Computed values

compound  space group  case  method  remark  highest-frequency Γ mode without LO–TO splitting [1/cm]
Hg₄CdSeTe₄  R3m, rhombohedral  -  N12  without LO-TO splitting  154
Cs₃Li₂Br₅  Imm2, orthorhombic  -  PET-OMAD-S (machine-learned potential)  without LO-TO splitting  353
Ba₂Mn₂FeCoP₄  C222, orthorhombic  under 3 GPa pressure  PET-OMAD-S (machine-learned potential)  without LO-TO splitting  440
LaCu₂BiO₂Se₂  P4mm, tetragonal  under biaxial strain of +1.5% in the (100) plane, other dimensions fixed  MACE-MPA-0 (machine-learned potential)  without LO-TO splitting  367
BaPdInSn  R3m, rhombohedral  -  PET-OMat-S (machine-learned potential)  without LO-TO splitting  145
BaSnS₃  C2/m, monoclinic  -  HSEsol  without LO-TO splitting  361
AgZn₂BO₄  I4̄2m, tetragonal  -  WC  without LO-TO splitting  887
magnesium hexafluorozirconate  R3̄, rhombohedral  -  HSE06  without LO-TO splitting  656
Ti₃Pt₃PbSi₂  Imm2, orthorhombic  -  PBEsol  without LO-TO splitting  347
CdHg6Se7  R3m  -  r2SCAN  without LO-TO splitting  184
NbCoSi  F4̄3m, cubic  -  LDA  without LO-TO splitting  343
TaGe2  P6222  at 10 GPa  r2SCAN  without LO-TO splitting  271
Ta₂VNi  P4/mmm, tetragonal  -  vdW-DF3-opt1  without LO-TO splitting  270
YGaAl₂N₄  Pmm2, orthorhombic  -  r2SCAN  without LO-TO splitting  722
WPd₃  I4/mmm, tetragonal  same cell size and shape as NbPd₃  HSE06  without LO-TO splitting  214
Sn₃Si₇  I4̄m2, tetragonal  -  PBEsol  without LO-TO splitting  461